Calculated properties

LDA gives the sodium scandium cadmium fluoride NaScCdF6 (P3) a volume of 10.4 Å³ per atom.